DFT results

Q: What does PBE0-D3(BJ) give for the gas-phase reaction NH2Cl → NH2 + Cl?
A: The R(N-Cl_LG) in the reactant, LG = leaving group is 1.734 Å, the total Wiberg-Mayer bond order to the leaving ligand is 1.01, the relaxed force constant of the cleaved bond, before cleavage is 320 N/m, the net charge on the dissociating ligand in the undissociated reactant from Bader analysis is -0.01 e and the electronic dissociation energy with fragments kept at their geometries in the reactant is 272 kJ/mol.